Computed values

ordered V3Sn0.5Ge0.5 [Pm-3, #200], neutral Sn monovacancy (v_Sn), 32-atom cell, from the pure elements by r2SCAN => E_f 3.9 eV
In5Ga2As7 [R3m], neutral As vacancy (site 3 of 7), 42-atom cell, from the pure elements by PBEsol (remark: doubtful: it relaxed to a cell whose proportions differ from the given one's by over 8%) => E_f 2.2 eV